At the HSE06 level, orthorhombic intermetallic Mo₂Sn₃Pb (space group Fmm2) shows a cell volume per atom of 20.9 Å3/atom. At the rVV10 level, orthorhombic LiZnCl₃ (lithium zinc chloride) (space group Cmc2₁) shows a cell volume per atom of 21.8 Å3/atom. According to BEEF-vdW, tetragonal LaY₃O (lanthanum yttrium oxide) (space group P4/mmm) has a cell volume per atom of 25.7 Å3/atom. At the r2SCAN level, Sc3Ir2Tl (space group P4/mmm) shows a cell volume per atom of 18.9 Å3/atom.